DFT results

Calculations on an interstitial zirconium atom in diamond cubic elemental silicon in Fd-3m (charge +1, spin 3/2, about Td symmetry, nucleus: Si with 4 Si at 2.32 to 2.35 Å, 4.84 Å from the atom with the most spin, mean of 4 alike) with PBEsol on HSE06 geometries (remark: the isotropic part lacks core polarization) yield a ²⁹Si isotropic hyperfine coupling constant of -6.64 MHz and an axial spin-dipolar term b of the ²⁹Si A-tensor (A∥ = a_iso + 2b) of -0.46 MHz. With DD-PBE0 on HSE06 geometries, we obtain for the complex formed by an interstitial oxygen atom and a carbon self-interstitial in 4H-carborundum in P63mc (4H polytype, charge +1, spin 1/2, about Cs symmetry, nucleus: Si with 4 C at 1.86 to 1.88 Å, 2.76 Å from the atom with the most spin, mean of 2 alike) (remark: the isotropic part lacks core polarization) a ²⁹Si isotropic hyperfine coupling constant of -93.0 MHz and an axial spin-dipolar term b of the ²⁹Si A-tensor (A∥ = a_iso + 2b) of -6.36 MHz.